First-principles data

## (001)-oriented tetragonal TiPd₄Ni₃Ge₄ surface (P4̄2m, tetragonal), 12.8 Å thick
HISS results
remark: doubtful: it includes the strain energy of another functional's geometry
γ_surf: 0.9 J/m2

## monoclinic Sr₃NiAg (C2/m, monoclinic)
WC results
remark: doubtful: it includes the strain energy of another functional's geometry
formation energy from the elements: -0.1 eV atom⁻¹

## (001)-oriented orthorhombic CaIrInGa₂Al surface (Pmma, orthorhombic), 21.3 Å thick
HSE06 results
density of states N(E) averaged over approximately EF ± 0.2 eV: 0.338 states/eV per atom

## B20 PdAl, hafnium at the palladium position, 1-in-16 replacement
r2SCAN results
remark: doubtful
substitution energy: 2.4 eV

## (112̄0)-oriented rhombohedral CoNiCu₃ surface (R3m, rhombohedral), 5.0 Å thick
HISS results
net magnetization: 0.6 μ_B/atom

## (001)-oriented monoclinic Ni₃Si₄ surface (C2/m, monoclinic), 17.9 Å thick
r2SCAN+rVV10 results
γ_surf: 1.9 J/m2

## rhombohedral MgZn₆S₇ (R3m, rhombohedral), arsenic at the sulfur position (site 7 of 7), 1-in-21 replacement
r2SCAN+D4 results
remark: doubtful
calculated energy of the lowest unoccupied state relative to the highest occupied state: 0.343 eV

## Fe6Co4PdNi (P4mm), Mn substituting for Co (next to 5 Co and 8 Fe), 12.5% Mn
PBEsol results
unit-cell edge length a: 2.746 Å
cell parameter along the c axis: 18.08 Å
average distance from the dopant site to its 13 nearest neighbors: 2.551 Å
volumetric strain based on volume per atom: -0.040 %

## (010)-oriented orthorhombic AuCu₄ surface (Immm, orthorhombic), 7.1 Å thick
LDA results
density of states N(E) averaged over approximately EF ± 0.2 eV: 0.307 states/eV per atom

## Hf3Ti2Se9Te (P3m1), Ta substituting for Hf (site 1 of 3), 1 in 9
SCAN+rVV10 results
remark: doubtful: it includes the strain energy of another functional's geometry
substitution energy: 2.3 eV

## HfZrSiGeO8 (I-4m2)
mBJ results
remark: doubtful
effective mass of electrons: 2.90 m0

## trigonal Hf₃ZrS₆Se₂ (P3m1, trigonal), neutral sulfur vacancy (site 3 of 6), 48 atoms/cell
TASK results
remark: doubtful
net spin magnetic moment per cell: 1.998 Bohr magnetons

## (101)-oriented tetragonal Sc₄ZrPd₅ surface (P4/mmm, tetragonal), 9.5 Å thick
rev-vdW-DF2 results
density of states N(E) averaged over approximately EF ± 0.2 eV: 0.789 states/eV per atom

## SrCuO2 (Cmcm), (100) surface, 7.2 Å film
r2SCAN+D3(BJ)-ATM results
γ_surf: 1.2 J/m2

## Hf4Cr3C2N5 (R3m)
r2SCAN results
unit-cell edge length a: 3.152 Å
cell parameter along the c axis: 52.46 Å

## monoclinic CoNi₂Si₃ (P2₁/m, monoclinic)
rSCAN results
remark: doubtful: it includes the strain energy of another functional's geometry
formation energy from the elements: -0.4 eV atom⁻¹

## Ta2W2Mo (R-3m), (11-20) surface, 9.0 Å film
LDA results
density of states N(E) averaged over approximately EF ± 0.2 eV: 0.760 states/eV per atom

## orthorhombic Ga₃AlNAs₃ (Pmm2, orthorhombic), neutral arsenic vacancy (site 2 of 3), 32-atom cell, chemical potentials of the pure elements
PBEsol results
E_form: 2.2 eV

## SnGe2Si3N8 (Pm)
HSE06 results
calculated largest Eg near the Fermi energy: 4.023 eV
calculated energy of the lowest unoccupied state relative to the highest occupied state: 4.023 eV

## trigonal CaY₂Te₃ (P3̄m1, trigonal)
SevenNet-0 (machine-learned potential) results
formation energy from the elements: -1.5 eV atom⁻¹

## TiPt2Se3Te3 (P3m1), I substituting for Te (site 1 of 3), 1 in 12
r2SCAN+D3(BJ)-ATM results
remark: doubtful: the cell isn't fully relaxed
substitution energy: 0.3 eV

## monoclinic Cd₄Zn₂Se₅Te (Cm, monoclinic), neutral interstitial hydrogen atom, 36-atom cell, chemical potentials of the pure elements
HSE06 results
remark: doubtful: it includes the strain energy of another functional's geometry
E_form: 2.5 eV

## (100)-oriented tetragonal BaCoSi surface (P4/nmm, tetragonal), 7.8 Å thick
r2SCAN results
net magnetization: 0.1 μ_B/atom

## trigonal Zr₆CuGa₂ (P31m, trigonal), germanium at the gallium position, 1-in-12 replacement
optPBE-vdW results
density of states N(E) averaged over approximately EF ± 0.4 eV: 1.166 states/eV per atom

## Cs₂KI₃, film, in (112̄0) orientation,, film thickness ~10 Å, {110}-oriented with respect to the parent cubic axes, Tl in place of the outermost Cs
HSEsol results
calculated direct gap Eg,dir: 3.932 eV

## trigonal In₂Ga₅AlP₈ (P3m1, trigonal), neutral phosphorus vacancy (site 6 of 8), 48 atoms/cell
r2SCAN+D4 results
remark: doubtful
net spin magnetic moment per cell: 1 Bohr magnetons

## cation-ordered rock-salt trilithium niobate, yttrium at the niobium position, 1-in-4 replacement
RS-DDH results
calculated largest Eg near the Fermi energy: 3.922 eV
calculated energy of the lowest unoccupied state relative to the highest occupied state: 1.327 eV
net spin magnetic moment per cell: 2 Bohr magnetons
largest atomic spin magnetic moment: 0.565 Bohr magnetons

## (112̄0)-oriented rhombohedral BeZn₃Se₄ surface (R3m, rhombohedral), 3.9 Å thick
HISS results
calculated direct gap Eg,dir: 4.129 eV

## BeZnS2 (Pna21)
r2SCAN+D3(BJ) results
formation energy from the elements: -1.1 eV atom⁻¹

## monoclinic MnSnS₄ (P2/m, monoclinic), freestanding sheet, layer count 1
PBEsol+DMFT results
calculated band gap: 0.4 eV

## (110)-oriented cubic W₃Cr surface (Fm3̄m, cubic), 4.4 Å thick
r2SCAN results
γ_surf: 3.3 J/m2

## Ru3Co4Ge2Si2 (P3m1)
vdW-DF2 results
density of states N(E) averaged over approximately EF ± 0.4 eV: 1.038 states/eV per atom
spin polarisation in the vicinity of the Fermi level: -13.56 %
largest atomic spin magnetic moment: 1.129 Bohr magnetons